DFT results

* MoO2Cl2* + H* → MoO2Cl* + HCl* on Mo(110) (10.7 H/nm² precoverage), lateral cell area: 1.12 nm²: r2SCAN+rVV10//rev-vdW-DF2 (remark: the same calculation in rev-vdW-DF2 missed its lab check on clean surfaces' barriers; the layer rearranges into a higher form than its reference, and a lower one may exist; it may split as it lands; only an estimate, as no saddle converged) activation barrier from reactants adsorbed at infinite separation 2.39 eV
* the reaction TiCl4* + AlH2* → AlH2Cl* + TiCl3* on Al-terminated Al3Ti(110): rev-vdW-DF2 (remark: this method missed its lab check) activation barrier from reactants adsorbed at infinite separation 0.38 eV
* reaction Rh(EtCp)(cod)* + O* → Rh(cyclo[CCH2CH2CHCHCH2CH2CH])(EtCp)* + OH* on Rh(211), cod: 1,5-cyclooctadiene: RPBE//rev-vdW-DF2 (remark: the barrier may be far too high, as the path may not begin at the reactant's lowest pose) activation barrier from reactants adsorbed at infinite separation 1.15 eV
* reaction H2* + O* → OH* + H* on W(110): rev-vdW-DF2 (remark: this method missed its lab check) activation barrier from reactants adsorbed at infinite separation 1.04 eV
* C6H6* + O* → cyclo[CCHCHCHCHCH]* + OH* on the Ru(0001) surface: r2SCAN+rVV10//rev-vdW-DF2 (remark: the same calculation in rev-vdW-DF2 missed its lab check) activation barrier from reactants adsorbed at infinite separation 1.99 eV
* reaction Mo(OH)* + H* → Mo* + H2O* on Mo/N-terminated β-Mo2N(001): optB88-vdW//rev-vdW-DF2 (remark: the same calculation in rev-vdW-DF2 missed its lab check; the saddle is only one stage's, and another may be higher; a much lower path may exist; DFT didn't follow the whole path) activation barrier from reactants adsorbed at infinite separation 2.03 eV
* TiBr4* + H* → TiBr3* + HBr* on the Si-terminated C49-TiSi2(021) surface (lattice parameters a < c < b): rev-vdW-DF2 (remark: this method missed its lab check; probably too high; only an estimate, as no saddle converged) activation barrier from reactants adsorbed at infinite separation 0.72 eV
* reaction IrHCl2* + H* → IrCl2* + H2* on the Ir(111) surface: optB88-vdW//rev-vdW-DF2 (remark: the same calculation in rev-vdW-DF2 missed its lab check; only an estimate, as no saddle converged) activation barrier from reactants adsorbed at infinite separation 1.29 eV
* surface reaction PtCl2(CO)2(ads) + H(ads) → PtCl(CO)2(ads) + HCl(ads) on Si-terminated PtSi(011) (lattice parameters b < a < c): RPBE//rev-vdW-DF2 (remark: a pose with a barely broken bond is lower; further bonds break past the saddle) activation barrier from reactants adsorbed at infinite separation 0.73 eV
* the reaction MoBr4* + H* → MoBr3* + HBr* on Si-terminated tetragonal MoSi2(112): rev-vdW-DF2 (remark: this method missed its lab check; only an estimate, as no saddle converged; further bonds break past the saddle) activation barrier from reactants adsorbed at infinite separation 1.37 eV
* Ta(CH3)3Cl2(ad) + Al(CH3CH(CH2)CH3)3(ad) → Ta(CH3)3Cl(ad) + Al(CH3CH(CH2)CH3)3Cl(ad) on Al3Ta(110) (Al-terminated): RPBE//rev-vdW-DF2 (remark: an adsorbed state has a lower form, perhaps behind a barrier; a lower minimum lies just before the saddle) activation barrier from reactants adsorbed at infinite separation 0.46 eV
* reaction Ru(EtCp)2* + H* → Ru(EtCp)* + EtCpH* on Ru/Si-terminated CsCl-type RuSi(110), EtCpH: 1-ethylcyclopentadiene: optB88-vdW//rev-vdW-DF2 (remark: the same calculation in rev-vdW-DF2 missed its lab check; the path may rise further; only an estimate, as no saddle converged) activation barrier from reactants adsorbed at infinite separation 0.41 eV